Q: What does r2SCAN on r2SCAN+rVV10 geometries give for an S atom (bonded to H and C, and to Si of the surface) of intact adsorbed EtSH on p(2×2) asymmetric-dimer phase of clean Si₀.₅Ge₀.₅(100) (coverage 0.82 per nm²) (remark: one random arrangement of the alloy)?
A: The ground-state Bader charge of S is -0.20 e, the Bader atomic charge q(S) in the core-hole final state, hole charge counted is -0.22 e and the Bader electrons gained by the adsorbate upon core-hole creation (overestimates the charge transfer) is 0.45.

Task: estimate the r²SCAN result for an Al-for-Zn substitution next to an Ag-for-Zn substitution in zinc-blende ZnS (F4̄3m) (charge 0, atom: S with 1 Al at 2.23 Å, 2 Zn at 2.34 Å and 1 Ag at 2.51 Å, 2.2 Å from the defect).
Answer: ground-state Bader charge of S -1.17 e and Bader charge difference Δq of S (defective minus pristine crystal) -0.23 e

Q: What does r2SCAN on r2SCAN+rVV10 geometries give for an S atom (bonded to 2 H, and to Hf of the surface; donating 2 H bonds to O) of intact adsorbed H2S on hydroxylated monoclinic HfO2(001), with 7.6 bridging OH per nm² (coverage 0.95 per nm²)?
A: The ground-state Bader charge of S is -0.12 e, the Bader atomic charge q(S) in the core-hole final state, hole charge counted is -0.13 e and the Bader electrons gained by the adsorbate upon core-hole creation (overestimates the charge transfer) is 0.23.

Task: estimate the r²SCAN result for a Nb-for-W substitution next to a N-for-S substitution in 2H-tungsten disulphide (2H polytype, at the measured lattice, charge 0).
Answer: mean Bader charge on 2 S atoms at 4.0 Å from the defect centre -0.69 e and net atomic charge from Bader analysis for one W atom 4.1 Å from the center of the defect 1.38 e

Task: estimate the r²SCAN result for S trapped at a vacancy of Si in TaSi2 (P6222) (S next to 5 Ta and 7 Si).
Answer: partial charge on sulfur from Bader analysis -1.06 e and S Bader volume 16.2 Å^3